formula, case, method, remark, result
amorphous In2O3, "one H2 molecule, at one cell's bottleneck, in a ring of 4 In and 4 O atoms, centred 1.81 Å from the nearest atom of the undisturbed glass, closest contact H to O 1.89 Å", PBE0-D3(BJ) on r2SCAN+rVV10 geometries, "not checked against measurements; a learned potential made the glass; bonds of the glass change; for the intact gas, which may also react with the glass", Ea for permeation (highest transition state on the easiest route through the glass vs. the free gas) 1.50 eV; migration energy Em (deepest site to the peak of the lowest-barrier path across the glass) 0.96 eV
vitreous Ga2O3, "one triplet O2 molecule, at one cell's bottleneck, in a ring of 5 Ga and 5 O atoms, centred 1.44 Å from the nearest atom of the undisturbed glass, closest contact O to Ga 2.17 Å", r2SCAN on r2SCAN+rVV10 geometries, "not checked against measurements; a learned potential made the glass; bonds of the glass change; the search can miss sites where the gas takes an electron or reacts; the gas is partly an ion, which semilocal DFT favours", Ea for permeation (highest transition state on the easiest route through the glass vs. the free gas) 3.41 eV; migration energy Em (deepest site to the peak of the lowest-barrier path across the glass) 2.52 eV
"hydrogenated amorphous silicon, with 10% H (modelled as H12Si108)", "one Ar atom, at one cell's bottleneck, in a ring of 11 Si atoms, centred 2.18 Å from the nearest atom of the undisturbed glass, closest contact Ar to Si 2.61 Å", r2SCAN+rVV10, not checked against measurements; a learned potential made the glass, Ea for permeation (highest transition state on the easiest route through the glass vs. the free gas) 5.26 eV; migration energy Em (deepest site to the peak of the lowest-barrier path across the glass) 5.18 eV; ZPE correction to the permeation barrier 0.03 eV
amorphous GeSe2, one H2O molecule, rev-vdW-DF2 on r2SCAN+rVV10 geometries, "not checked against measurements; a learned potential made the glass; in some cells a lower path may be missing, or the top is approximate, as no saddle converged, or one of the path's saddles is unconfirmed, so the barrier may be too low", "median Ea for permeation (highest transition state on the easiest route through the glass vs. the free gas, n = 5 cells) 0.05 eV; median diffusion barrier over 5 cells (highest point on the lowest-barrier path through the glass, relative to the lowest-energy site) 0.52 eV"
amorphous Y2Si2O7, "one Ne atom, at one cell's bottleneck, in a ring of 3 Y, 1 Si and 4 O atoms, centred 1.74 Å from the nearest atom of the undisturbed glass, closest contact Ne to O 2.27 Å", r2SCAN on r2SCAN+rVV10 geometries, not checked against measurements; a learned potential made the glass; bonds of the glass change, Ea for permeation (highest transition state on the easiest route through the glass vs. the free gas) 1.67 eV; migration energy Em (deepest site to the peak of the lowest-barrier path across the glass) 1.54 eV
amorphous As2Se3, "one NO molecule, at one cell's bottleneck, centred 2.6 Å from the nearest atom of the undisturbed glass, closest contact N to As 2.49 Å", r2SCAN on r2SCAN+rVV10 geometries, not checked against measurements; a learned potential made the glass; the search can miss sites where the gas takes an electron or reacts; the gas only turns or shifts at the saddle; the barrier is only a lower bound for its path, Ea for permeation (highest transition state on the easiest route through the glass vs. the free gas) 0.61 eV; migration energy Em (deepest site to the peak of the lowest-barrier path across the glass) 0.70 eV
regular-density glassy SiO2 (structure created by bond switching), "one HCl molecule, at one cell's bottleneck, in a ring of 7 Si and 7 O atoms, centred 2.36 Å from the nearest atom of the undisturbed glass, closest contact H to O 1.47 Å", r2SCAN on r2SCAN+rVV10 geometries, not checked against measurements; the glass is a bond-switching model, Ea for permeation (highest transition state on the easiest route through the glass vs. the free gas) 1.24 eV; migration energy Em (deepest site to the peak of the lowest-barrier path across the glass) 1.38 eV
vitreous InGaZnO4, "one Ar atom, at one cell's bottleneck, centred 1.95 Å from the nearest atom of the undisturbed glass, closest contact Ar to O 2.51 Å", r2SCAN+rVV10, "not checked against measurements; a learned potential made the glass; bonds of the glass change; the gas only turns or shifts at the saddle; the barrier is only a lower bound for its path; a lower path may be missing; the top is approximate, as no saddle converged", Ea for permeation (highest transition state on the easiest route through the glass vs. the free gas) 3.67 eV; migration energy Em (deepest site to the peak of the lowest-barrier path across the glass) 2.34 eV; ZPE correction to the permeation barrier 0.04 eV
amorphous SiCN:H with a hydrogen content of 21 at.% (simulation cell Si46N32C26H28), "one Xe atom, at one cell's bottleneck, in a ring of 11 Si, 4 C and 7 N atoms, centred 1.66 Å from the nearest atom of the undisturbed glass, closest contact Xe to H 2.37 Å", rev-vdW-DF2 on r2SCAN+rVV10 geometries, not checked against measurements; the glass is a bond-switching model; counted from a lower form of the glass, Ea for permeation (highest transition state on the easiest route through the glass vs. the free gas) 3.90 eV; migration energy Em (deepest site to the peak of the lowest-barrier path across the glass) 4.23 eV
vitreous CaMgSi2O6, "one Ar atom, at one cell's bottleneck, in a ring of 2 Ca, 3 Si and 5 O atoms, centred 1.09 Å from the nearest atom of the undisturbed glass, closest contact Ar to O 2.67 Å", r2SCAN on r2SCAN+rVV10 geometries, not checked against measurements; a learned potential made the glass; bonds of the glass change; a lower path may be missing, Ea for permeation (highest transition state on the easiest route through the glass vs. the free gas) 3.78 eV; migration energy Em (deepest site to the peak of the lowest-barrier path across the glass) 2.76 eV
vitreous Zr2Al2O7, "one Ne atom, at one cell's bottleneck, in a ring of 4 Al, 1 Zr and 5 O atoms, centred 1.46 Å from the nearest atom of the undisturbed glass, closest contact Ne to O 2.18 Å", rev-vdW-DF2 on r2SCAN+rVV10 geometries, not checked against measurements; a learned potential made the glass; bonds of the glass change, Ea for permeation (highest transition state on the easiest route through the glass vs. the free gas) 3.05 eV; migration energy Em (deepest site to the peak of the lowest-barrier path across the glass) 2.60 eV
vitreous Al3O3N, one Ne atom, rev-vdW-DF2 on r2SCAN+rVV10 geometries, "not checked against measurements; a learned potential made the glass; in some cells the top is approximate, as no saddle converged, or what the saddle joins is unconfirmed, or the barrier is only a lower bound for its path", "median Ea for permeation (highest transition state on the easiest route through the glass vs. the free gas, n = 5 cells) 3.31 eV; median diffusion barrier over 5 cells (highest point on the lowest-barrier path through the glass, relative to the lowest-energy site) 2.52 eV"
vitreous WO3, one H2 molecule, rev-vdW-DF2 on r2SCAN+rVV10 geometries, "not checked against measurements; a learned potential made the glass; its cells are open ones, with large voids; in some cells a lower path may be missing, or the top is approximate, as no saddle converged", "median Ea for permeation (highest transition state on the easiest route through the glass vs. the free gas, n = 3 cells) -0.06 eV"
vitreous Na2Si2O5, "one H2 molecule, at one cell's bottleneck, in a ring of 2 Na, 3 Si and 5 O atoms, centred 2 Å from the nearest atom of the undisturbed glass, closest contact H to O 2.15 Å", r2SCAN+rVV10, not checked against measurements; a learned potential made the glass; a lower path may be missing, Ea for permeation (highest transition state on the easiest route through the glass vs. the free gas) 0.77 eV; migration energy Em (deepest site to the peak of the lowest-barrier path across the glass) 0.95 eV; ZPE correction to the permeation barrier 0.17 eV
amorphous ZrSiO4, "one Ne atom, at one cell's bottleneck, in a ring of 2 Zr, 4 Si and 6 O atoms, centred 1.61 Å from the nearest atom of the undisturbed glass, closest contact Ne to O 2.32 Å", r2SCAN+rVV10, not checked against measurements; a learned potential made the glass, Ea for permeation (highest transition state on the easiest route through the glass vs. the free gas) 1.21 eV; migration energy Em (deepest site to the peak of the lowest-barrier path across the glass) 1.37 eV; ZPE correction to the permeation barrier 0.03 eV
"silicon-rich a-SiN:H ([H] = 13 at.%, cell composition Si52N56H16)", "one H2 molecule, at one cell's bottleneck, in a ring of 7 Si and 6 N atoms, centred 1.87 Å from the nearest atom of the undisturbed glass, closest contact H to Si 1.97 Å", rev-vdW-DF2 on r2SCAN+rVV10 geometries, not checked against measurements; the glass is a bond-switching model, Ea for permeation (highest transition state on the easiest route through the glass vs. the free gas) 1.56 eV; migration energy Em (deepest site to the peak of the lowest-barrier path across the glass) 1.53 eV
amorphous GeS2, "one H2O molecule, at one cell's bottleneck, centred 2.45 Å from the nearest atom of the undisturbed glass, closest contact H to S 2.22 Å", r2SCAN on r2SCAN+rVV10 geometries, not checked against measurements; a learned potential made the glass, Ea for permeation (highest transition state on the easiest route through the glass vs. the free gas) 0.09 eV; migration energy Em (deepest site to the peak of the lowest-barrier path across the glass) 0.52 eV
vitreous Nb2O5, "one N2 molecule, at one cell's bottleneck, in a ring of 6 Nb and 6 O atoms, centred 2.14 Å from the nearest atom of the undisturbed glass, closest contact N to O 2.55 Å", PBE0-D3(BJ) on r2SCAN+rVV10 geometries, not checked against measurements; a learned potential made the glass; bonds of the glass change, Ea for permeation (highest transition state on the easiest route through the glass vs. the free gas) 0.82 eV; migration energy Em (deepest site to the peak of the lowest-barrier path across the glass) 1.19 eV
vitreous TiSi2O6, "one Cl2 molecule, at one cell's bottleneck, in a ring of 4 Ti, 5 Si and 9 O atoms, centred 2.2 Å from the nearest atom of the undisturbed glass, closest contact Cl to O 2.61 Å", PBE0-D3(BJ) on r2SCAN+rVV10 geometries, "not checked against measurements; a learned potential made the glass; bonds of the glass change; for the intact gas, which may also react with the glass; counted from a lower form of the glass; a lower path may be missing", Ea for permeation (highest transition state on the easiest route through the glass vs. the free gas) 2.19 eV; migration energy Em (deepest site to the peak of the lowest-barrier path across the glass) 2.08 eV
amorphous organosilicate dielectric (SiCOH) containing one -CH3 group per silicon atom (simulated as Si22C22O33H66), "one NO molecule, at one cell's bottleneck, centred 1.57 Å from the nearest atom of the undisturbed glass, closest contact N to H 2.27 Å", r2SCAN+rVV10, "not checked against measurements; the glass is a bond-switching model; the search can miss sites where the gas takes an electron or reacts; what the saddle joins is unconfirmed; the top is approximate, as no saddle converged", Ea for permeation (highest transition state on the easiest route through the glass vs. the free gas) 0.27 eV; migration energy Em (deepest site to the peak of the lowest-barrier path across the glass) 0.51 eV; ZPE correction to the permeation barrier 0.04 eV
vitreous MgAl2O4, one H2 molecule, r2SCAN+rVV10, not checked against measurements; a learned potential made the glass; in some cells a lower path may be missing, "median Ea for permeation (highest transition state on the easiest route through the glass vs. the free gas, n = 5 cells) 1.84 eV; activation energy for permeation with ZPE correction (peak of the most favourable route through the glass, measured from the free gas, median across 5 cells) 2.01 eV; median diffusion barrier over 5 cells (highest point on the lowest-barrier path through the glass, relative to the lowest-energy site) 1.69 eV; median ZPE-corrected diffusion barrier over 5 cells, from the most stable site to the highest point of the easiest path through the amorphous network 1.75 eV"
vitreous MgSiO3, "one Ar atom, at one cell's bottleneck, in a ring of 3 Mg, 3 Si and 6 O atoms, centred 2.03 Å from the nearest atom of the undisturbed glass, closest contact Ar to O 2.45 Å", PBE0-D3(BJ) on r2SCAN+rVV10 geometries, "not checked against measurements; a learned potential made the glass; bonds of the glass change; one of the path's saddles is unconfirmed, so the barrier may be too low; a lower path may be missing", Ea for permeation (highest transition state on the easiest route through the glass vs. the free gas) 3.16 eV; migration energy Em (deepest site to the peak of the lowest-barrier path across the glass) 2.75 eV
"BSG (Si30B8O72, B:Si = 4:15)", one H2O molecule, rev-vdW-DF2 on r2SCAN+rVV10 geometries, "not checked against measurements; the glass is a bond-switching model; in some cells what the saddle joins is unconfirmed, or the barrier is only a lower bound for its path, or a lower path may be missing", "median Ea for permeation (highest transition state on the easiest route through the glass vs. the free gas, n = 5 cells) 0.29 eV; median diffusion barrier over 5 cells (highest point on the lowest-barrier path through the glass, relative to the lowest-energy site) 0.96 eV"
amorphous SiOₓ with x = 1.5 (modelled as Si44O66), "one N2 molecule, at one cell's bottleneck, in a ring of 10 Si and 9 O atoms, centred 2.48 Å from the nearest atom of the undisturbed glass, closest contact N to O 2.71 Å", PBE0-D3(BJ) on r2SCAN+rVV10 geometries, not checked against measurements; the glass is a bond-switching model, Ea for permeation (highest transition state on the easiest route through the glass vs. the free gas) 0.18 eV; migration energy Em (deepest site to the peak of the lowest-barrier path across the glass) 0.45 eV
vitreous GeO2, "one He atom, at one cell's bottleneck, in a ring of 7 Ge and 7 O atoms, centred 1.95 Å from the nearest atom of the undisturbed glass, closest contact He to O 2.32 Å", r2SCAN+rVV10, not checked against measurements; a learned potential made the glass, Ea for permeation (highest transition state on the easiest route through the glass vs. the free gas) 0.42 eV; migration energy Em (deepest site to the peak of the lowest-barrier path across the glass) 0.45 eV; ZPE correction to the permeation barrier 0.05 eV
vitreous La2Si2O7, "one Kr atom, at one cell's bottleneck, in a ring of 5 La and 5 O atoms, centred 1.63 Å from the nearest atom of the undisturbed glass, closest contact Kr to O 2.67 Å", r2SCAN+rVV10, "not checked against measurements; a learned potential made the glass; bonds of the glass change; a lower path may be missing; the top is approximate, as no saddle converged", Ea for permeation (highest transition state on the easiest route through the glass vs. the free gas) 3.37 eV; migration energy Em (deepest site to the peak of the lowest-barrier path across the glass) 3.41 eV; ZPE correction to the permeation barrier 0.02 eV
vitreous Si2N2O, "one H2O molecule, at one cell's bottleneck, in a ring of 6 Si, 4 N and 2 O atoms, centred 1.89 Å from the nearest atom of the undisturbed glass, closest contact H to O 1.29 Å", r2SCAN+rVV10, "not checked against measurements; a learned potential made the glass; for the intact gas, which may also react with the glass", Ea for permeation (highest transition state on the easiest route through the glass vs. the free gas) 2.77 eV; migration energy Em (deepest site to the peak of the lowest-barrier path across the glass) 3.53 eV; ZPE correction to the permeation barrier 0.11 eV
vitreous LaAlO3, one He atom, r2SCAN on r2SCAN+rVV10 geometries, "not checked against measurements; a learned potential made the glass; in some cells the top is approximate, as no saddle converged", "median Ea for permeation (highest transition state on the easiest route through the glass vs. the free gas, n = 5 cells) 1.26 eV"
amorphous ZrO2, one triplet O2 molecule, PBE0-D3(BJ) on r2SCAN+rVV10 geometries, "not checked against measurements; a learned potential made the glass; the search can miss sites where the gas takes an electron or reacts; for the intact gas, which may also react with the glass; in some cells the gas reacts beyond the saddle, or a lower path may be missing, or the gas is partly an ion, which semilocal DFT favours, or some of the gas's spin passes to the glass, or a structure isn't fully relaxed, or the top is approximate, as no saddle converged, or one of the path's saddles is unconfirmed, so the barrier may be too low", "median Ea for permeation (highest transition state on the easiest route through the glass vs. the free gas, n = 5 cells) 4.43 eV; median diffusion barrier over 5 cells (highest point on the lowest-barrier path through the glass, relative to the lowest-energy site) 3.32 eV"
amorphous GeSe, "one H2 molecule, at one cell's bottleneck, in a ring of 11 Ge and 5 Se atoms, centred 2.08 Å from the nearest atom of the undisturbed glass, closest contact H to Se 2.41 Å", PBE0-D3(BJ) on r2SCAN+rVV10 geometries, not checked against measurements; a learned potential made the glass, Ea for permeation (highest transition state on the easiest route through the glass vs. the free gas) 0.65 eV; migration energy Em (deepest site to the peak of the lowest-barrier path across the glass) 0.71 eV